| compound | space group | system | method | remark | result |
|---|---|---|---|---|---|
| amorphous In-Ga-O with In:Ga = 1:5 | - | 13 O atoms (those within 4 Å of the defect) at an O vacancy (charge +2; the missing O was bonded to 1 In and 2 Ga; nearest metals Ga at 2.2 Å, Ga at 2.4 Å, Ga at 2.8 Å, Ga at 2.8 Å and In at 2.9 Å) | r2SCAN meta-GGA | not checked against measurements; a learned potential made the glass; without the cell's charged background, about 0.2 eV higher per unit of positive charge | average initial-state O 1s BE shift vs. the same atoms in the defect-free cell 0.32 eV |
| hydroxylated α-cristobalite SiO2(101) (4.9 OH/nm², single silanols) | - | etch step (*O)SiF3 + HF(g) + NH3(g) → *OH + NH3(g) + SiF4(g) (HF breaking the last Si-O back bond, with NH3 as the proton's relay), in-plane cell area of 1.63 nm² | RPBE//r²SCAN+rVV10 | r2SCAN+rVV10 missed its lab check on barriers; a barrierless path may exist; a higher saddle may lie on the way; a lower path may exist; the saddle covers only a later part of the step | saddle-point energy relative to the separated-reactant asymptote -0.42 eV |
| ZrSiO4 | I4_1/amd | Ge atom occupying a Zr lattice site | r2SCAN meta-GGA | - | unpaired electron count at charge +2 0.0; unpaired electron count at charge +1 1; unpaired electron count at charge 0 0.0; unpaired electron count at charge -2 0.0 |
| Rh(111) with no preadsorbed species | - | band of the antisymmetric deformation of CH3 bonded to two Rh (the higher in wavenumber of 2 such; one mode per cell) at the reacting site after the step OMe* → O* + CH3* (earlier: OMe is adsorbed alone), simulation cell of 1.0 nm² | rev-vdW-DF2 | not checked against measurements; the product may have lower forms | infrared intensity I⊥ (per cell, field perpendicular to the surface plane) 0.0 km/mol |
| H2O* dissociation to OH* + H* over Si-precovered, Si-terminated NiSi2(111) (15.6 adatoms/nm²) | - | A = 1.15 nm² | r²SCAN+rVV10//rev-vdW-DF2 | the same calculation in rev-vdW-DF2 missed its lab check on clean surfaces' barriers; the surface itself rearranges; it binds differently on the clean surface | coverage-induced shift of the transition-state energy from its clean-surface value, both relative to the gas phase 0.05 eV |
| bare Mo(110) | - | band of the rock of CH3 bonded to Mo and Si (mixed with the rock of CH3 bonded to Si; the highest in wavenumber of 3 such; one mode per cell) at the reacting site before the step Cl* + SiMe3* → SiMe3Cl (earlier: SiMe3Cl dissociates at its bond to Cl), 1.1 nm² cell | r²SCAN+rVV10 | such values missed their lab check in r2SCAN+rVV10 | vibrational frequency in the harmonic approximation 849 1/cm; harmonic wavenumber after deuteration (H → D) 685 1/cm |
| zinc-blende SiGe | - | Si monovacancy complexed with a P atom occupying a Ge lattice site, chemically ordered alloy, total spin moment of 2 μ_B in the -1 charge state and 1 μ_B in the -2 charge state | HSE06 hybrid DFT | the spin is unsure; such energies were too low in their lab check | classical (Franck-Condon) emission energy for radiative electron capture at charge -1 0.08 eV; vertical defect-to-conduction-band transition energy, initial charge -2 0.40 eV; vertical photoluminescence energy for hole capture at charge -2 0.69 eV; vertical photoionization energy for hole emission from charge state -1 1.01 eV |
| an O vacancy near the interface of amorphous Al2O3 on monolayer MoS2 | - | 3.8 Å into the amorphous Al2O3 from interface 2, at a site bonded to 3 Al | HISS | one site in one model; shallow levels aren't counted; a nearby site is lower; a lower state of another sort isn't counted; a lower structure may be missing | stable charge state across the band gap of monolayer MoS2 2 e |
| gas-phase dissociative ionization of the Mo(CO)5–pyridine complex to Mo(CO)5⁺, free neutral pyridine and 2 electrons | - | py: pyridine | ωB97M-V//ωB97X-D3(BJ) | not checked against measurements; far from the other functionals | thermochemical threshold at 0 K 9.20 eV |
| bare AlN(10-10) | - | Si atom (bonded to N and 3 C; one of 2 alike) of intact adsorbed SiMe3(NHSiMe3), coverage 0.59 per nm² | HSE06 ΔSCF on r²SCAN+rVV10 geometries | its lab check passed, but had no case like this; at best metastable, as a reacted form is lower | Si 2p3/2 BE (vs. E_vac of the adsorbate-free surface, one-point calibration to experiment) 106.61 eV |
| Co | P6_3/mmc | step edge parallel to [1-210] (vicinal tilt toward (10-10)) between (10-11) terraces, monolayer-high step on the unreconstructed (20-21) vicinal surface, 8.0 Å wide terraces with closely spaced top two planes, edge termination second lowest in PBEsol energy, with 6-fold coordinated Co as its least coordinated atom | LDA on rescaled PBEsol geometries | such dipoles came out smaller than the few measured ones | step dipole moment per repeat unit (positive when it reduces the work function) 0.204 D |
| 2H-WSe2 | - | interstitial H atom complexed with a W monovacancy, 2H polytype, at the measured lattice, charge +1, atom: Se with 2 W at 2.46 to 2.55 Å, 2.6 Å from the defect | r²SCAN ΔSCF | such values missed their lab check, which had only other elements; the ground state's spin is unsure | initial-state Se 3d binding-energy shift with respect to the pristine crystal -0.39 eV |
| CoCl2* on Co/Si-terminated CoSi(100) precovered with 3.4 N(CH3)2/nm² | - | A = 1.17 nm² | rev-vdW-DF2 | - | Bader charge on the adsorbate (net) -1.05 e; adsorption-induced work function change 0.51 eV; highest unscaled harmonic adsorbate frequency ω_max 315 1/cm |
| bare cubic TaN(100), distorted | - | surface Ta atom (bonded to 5 N and H, and to C of the adsorbate; 0.6 Å below the adsorbate-free surface's top heavy atom; one of 2 alike) beside intact adsorbed AlEt3, coverage 0.65 per nm² | RPBE ΔSCF on r²SCAN+rVV10 geometries | its lab check passed, but had no case like this; the thin slab distorts; the surface is metastable, as it has a lower form; the slab is probably too thin, so it may be 0.4 eV off | Ta 4f7/2 chemical shift referenced to the substrate's own Ta 4f7/2 line -0.17 eV |
| EtOH adsorbed on chlorinated α-Al2O3(0001), with 5.1 terminal Cl and 5.1 bridging OH per nm² | - | associative (non-dissociative) adsorption at 0.73 nm⁻² | r²SCAN+rVV10 | - | shortest O-Al bond length between adsorbate and surface 2.08 Å; min. d(H···O), H-bond with surface O-H as the donor 1.54 Å; largest Δd(C-O) on adsorption 0.068 Å; largest Δd(O-H) on adsorption 0.014 Å; largest Δd(C-H) on adsorption -0.011 Å |
| Al3Hf | I4/mmm | free-standing 0.56 nm diameter [110] nanowire, D022 structure, 8 atoms per repeat, as Al6Hf2, 300 K, current along the wire | PBEsol + non-self-consistent spin-orbit coupling on rescaled r²SCAN geometries | not checked against measurements; partly reconstructed from the ideal cut; functionals differ widely on its moments | ballistic conductance for a Fermi level shift of -0.2 eV 3.03 G₀; ballistic conductance for a Fermi level shift of -0.1 eV 3.10 G₀; ballistic conductance for a Fermi level shift of +0.1 eV 3.43 G₀; ballistic conductance for a Fermi level shift of +0.2 eV 3.10 G₀ |
| CoF2 adsorbed on the Co/Si termination of CoSi2(110) | - | - | rev-vdW-DF2 | this method missed its lab check on binding energies; some starts fell apart, so it may be short-lived | ΔG of adsorption at 200 °C and a pressure of 10 Pa, harmonic adsorbate model -1.37 eV; ΔG of adsorption at 300 °C and a pressure of 10 Pa, harmonic adsorbate model -1.11 eV; ΔG of adsorption at 400 °C and a pressure of 10 Pa, harmonic adsorbate model -0.84 eV |
| interstitial H in amorphous Sn-Zn oxide (Sn:Zn = 1:1) | - | - | DD-PBE0 | a learned potential made the glass; not checked against measurements; only 5 of 18 sites gave a value; in r2SCAN it would probably ionise first at most sites; a larger cell would probably lower r2SCAN's barrier at some sites | standard deviation across sites of the minimum activation energy for a single hop of H from a metal to a hydroxyl, in the -1 charge state 0.25 eV |
| reaction of Ti(C6H6)2(g) with 9 AlH(CH3)2(g) to give Al3Ti(s), 6 Al(CH3)3(g), 2 C6H6(g) and 9/2 H2(g) | - | - | ωB97M-V with measured sublimation enthalpies and rev-vdW-DF2's formation energy of the solid | this method missed its lab check | heat of reaction at 298 K (ΔH) -6.07 eV |
| amorphous multicomponent oxide with In, Ga and Zn cations in a mole ratio of 1:4:1 | - | O atom (bonded to 1 In and 2 Ga; 3.22 Å from the defect) at interstitial H (charge -1; as H on metal; nearest metals Ga at 1.7 Å, Ga at 1.8 Å, Ga at 2.6 Å, Zn at 2.7 Å and In at 3.1 Å) | r2SCAN meta-GGA | such values missed their lab check; a learned potential made the glass; usually not the lowest form at this charge | C_Q(¹⁷O) 5.74 MHz; asymmetry parameter η of the electric field gradient tensor 0.54 |
| bare Si(100), with buckled dimers (p(2×2)) | - | band of the Hf-N stretch of N bonded to two C and Hf (mixed with the symmetric Hf-C stretch of CH bonded to two C and Hf; the lower in wavenumber of 2 such; one mode per cell) at the reacting site after the step HfCp(NMe2)3 → Hf(C5H5)(NMe2)2* + NMe2*, 1.2 nm² cell | rev-vdW-DF2 | the product may have lower forms | mean internuclear distance r of the bonds taking part in the stretch 2.032 Å |
| AlSb | F-43m | La atom occupying an Al lattice site, q = 0, La displaced into an interstitial–vacancy-like geometry, n_def = 1 × 10²⁰ cm⁻³, T = 300 K, BTE-RTA | PBEsol (partly with r²SCAN force constants) + T-matrix and Boltzmann transport | the same calculation in r2SCAN missed its lab check | phonon frequency at 50% cumulative lattice thermal conductivity 0.79 THz; phonon mean-free-path threshold below which 50% of heat conduction occurs 520 nm |
| baddeleyite-type HfO2 | - | interstitial Cu atom complexed with a Mg atom occupying a Hf lattice site, charge +2, spin 1/2, about C1 symmetry, nucleus: O with 1 Cu at 1.81 Å, 2 Hf at 2.17 to 2.27 Å and 1 Mg at 2.23 Å, 2.71 Å from the atom with the most spin | HSE06 hybrid DFT | - | isotropic part of the ¹⁷O hyperfine tensor -15.1 MHz; anisotropic ¹⁷O hyperfine coupling constant b (A∥ = a + 2b) -8.20 MHz; ¹⁷O quadrupole coupling constant -7.39 MHz; ηQ 0.12; Voronoi atomic spin population ρ 0.046 electrons; l = 0 projected spin population in the atom's PAW sphere 0.002 electrons |
| RhSi | Pnma | Ar hopping between interstitial positions, in its equilibrium configuration Ar kicks out a host Si atom and occupies its site | r²SCAN+rVV10 on rescaled r²SCAN geometries | not checked against measurements; the small cell strains the interstitial, raising its energy; the small cell strains the saddle, raising its energy; a lower path may have been missed | Em (3D diffusion, without ZPE) 1.79 eV; energy barrier to diffusion in 3D with zero-point vibrational energy from r2SCAN 1.77 eV |
| Se vacancy with added F near the interface of h-BN on monolayer WSe2 | - | interface 1, 1.6 Å deep in the monolayer WSe2 | r²SCAN+rVV10 | one site in one model; includes a wider rearrangement of the stack; not checked against measurements | energy released on binding a free F atom, with the defect in charge state 0 both before and after 4.36 eV; energy released on binding a free F atom, with the defect in charge state -1 both before and after 4.16 eV; energy released on binding a free F atom, with the defect in charge state -2 both before and after 4.16 eV; binding energy (positive if bound) relative to a free F atom, Fermi level at the VBM of monolayer WSe2 5.04 eV; binding energy (positive if bound) relative to a free F atom, Fermi level at mid-gap of monolayer WSe2 4.36 eV; energy released on binding a free F atom, Fermi level at the conduction band minimum of monolayer WSe2 4.16 eV |
| amorphous multicomponent oxide with In, Ga and Zn cations in a mole ratio of 1:3:2 | - | O atom (bonded to 1 In, 1 Ga and 2 Zn at 1.91 to 2.16 Å), undefected host, quenched structure no. 8 | HSE06 on r²SCAN geometries | such values missed their lab check; a learned potential made the glass | C_Q(¹⁷O) 3.53 MHz |
| the reaction Ru(chd)(CO)3* → Ru(cyclo[CH2CHCHCHCHCH])(CO)3* + H* on Al-terminated RuAl(100) precovered with 14.9 Al per nm² | - | 1.61 nm² cell, chd: 1,3-cyclohexadiene | harmonic transition-state theory on r²SCAN+rVV10//rev-vdW-DF2 | the same calculation in rev-vdW-DF2 missed its lab check on clean surfaces' barriers; the layer is metastable; may be too fast, as any rise to the separated fragments isn't counted | log10 of the reactive uptake coefficient per gas-surface collision at T = 300 °C -8.7 |
| silicon dangling-bond site (two N and one O back-bonds) occupied by As, near the interface of a Si2N2O layer on Si(001) | - | 3.4 Å into the a-Si2N2O from interface 2 | r2SCAN meta-GGA | one site in one model; not checked against measurements | passivation reaction energy (negative if exothermic) exchanging atoms with grey As and Si (Fermi level at mid-gap of Si) 2.55 eV |
| a shorted capacitor of polar (Pca21) Hf0.5Zr0.5O2 (001) between Ti-ended TiN(111) electrodes | - | 8 cation planes thick, ordered alloy, rock-salt TiN strained to fit the film, single domain, polarization counted from cubic fluorite, with Si in place of all the outermost cations at its top interface | PBEsol with a finer k-mesh on r²SCAN+rVV10 geometries | not checked against measurements; an interface reacted | energy difference between polarization states (up minus down) -0.04 J/m2 |
| the gas-phase addition Mo((CH3)3CN)2(N(CH3)2)2 + CH3OH → Mo((CH3)3CNH)((CH3)3CN)(N(CH3)2)2(CH3O) | - | - | ωB97M-V//ωB97X-D3(BJ) | not checked against measurements | enthalpy barrier at 298 K with respect to the free reactants on the singlet potential energy surface 42.0 kJ mol⁻¹ |
| an O vacancy with added 2 H near the interface of SiO2 on Si0.75Ge0.25(110) strained to Si | - | 0.3 Å into the amorphous SiO2 from interface 1 | HSE06 hybrid DFT | one site in one model; shallow levels aren't counted | lowest-energy charge state over the entire Si0.75Ge0.25 bandgap 0.00 e |
| dissociation of adsorbed SiBr3CH3 into adsorbed SiBr2CH3 and Br on Si/Ti-terminated C54 TiSi2(131) (a < b < c setting) | - | - | harmonic transition-state theory on rev-vdW-DF2 | this method missed its lab check on barriers | log10(kf/s⁻¹) at 200 °C 12.0; log10(kf/s⁻¹) at 300 °C 12.2; log10(kf/s⁻¹) at 400 °C 12.3; 300 °C reverse rate constant per site at unit coverages, log10(k/s⁻¹) -9.0; log10 of the reactive uptake coefficient per gas-surface collision at T = 300 °C 0.0 |